DFT results

hexagonal U$_3$RuRh$_2$Sn$_3$ [P-6], biaxially strained by +1.5% in the (0001) plane, cell otherwise fixed | BEEF-vdW | average DOS within approximately ±0.2 eV of the Fermi level 1.450 states/eV per atom | electron spin polarization in an energy window around E$_F$ 68.55 % | largest single-site spin moment (m$_{max}$) 2.194 μB | ΔE vs. the undeformed cell 6.585 meV per atom | ⟨σ$_∥$⟩ (tension positive) 3.418 GPa
ZnZr [Pm-3m] | DFT (LDA) | average DOS within approximately ±0.2 eV of the Fermi level 0.302 states/eV per atom | average Fermi velocity 3.254 10⁵ m/s
tetragonal W$_2$RuB$_2$ [P4/mbm] | DFT (LDA) | average DOS within approximately ±0.2 eV of the Fermi level 0.629 states/eV per atom
NbMoInC [P-3m1] | hybrid DFT (HSE06) | average DOS within approximately ±0.2 eV of the Fermi level 0.399 states/eV per atom
orthorhombic ZrSc$_5$AlAs$_2$ [Amm2] | rev-vdW-DF2 | average DOS within approximately ±0.2 eV of the Fermi level 1.294 states/eV per atom
β-WB [Cmcm], -1.2% biaxial strain in the (001) plane | HSE03 | average DOS within approximately ±0.2 eV of the Fermi level 0.317 states/eV per atom | average Fermi velocity 7.984 10⁵ m/s | ΔE vs. the undeformed cell 6.424 meV per atom | ⟨σ$_∥$⟩ (tension positive) -8.331 GPa
tetragonal Sr$_2$NbO$_4$ [I4/mmm] | hybrid DFT (HSE06) | average DOS within approximately ±0.2 eV of the Fermi level 0.364 states/eV per atom
rhombohedral Ga$_5$NAs$_3$Bi [R3m] | DFT-PBEsol | average DOS within approximately ±0.2 eV of the Fermi level 0.111 states/eV per atom
UCoGa [P-62m], +1.6% biaxial strain in the (0001) plane | DFT-PBEsol | average DOS within approximately ±0.2 eV of the Fermi level 1.452 states/eV per atom | electron spin polarization in an energy window around E$_F$ 54.22 % | largest single-site spin moment (m$_{max}$) 1.096 μB | ΔE vs. the undeformed cell 4.412 meV per atom | ⟨σ$_∥$⟩ (tension positive) 2.531 GPa
CuAuAgIn [F-43m] | DFT-PBEsol | average DOS within approximately ±0.2 eV of the Fermi level 0.262 states/eV per atom | average Fermi velocity 13.36 10⁵ m/s
tetragonal Pt$_3$Ni$_4$Cu [I4/mmm], pressurized to 15 GPa | DFT-PBEsol | average DOS within approximately ±0.2 eV of the Fermi level 1.622 states/eV per atom | electron spin polarization in an energy window around E$_F$ -26.79 % | largest single-site spin moment (m$_{max}$) 0.341 μB
Co2Al3 [P-3m1], on the lattice of Co2Ga3 | OFR2 | average DOS within approximately ±0.2 eV of the Fermi level 0.778 states/eV per atom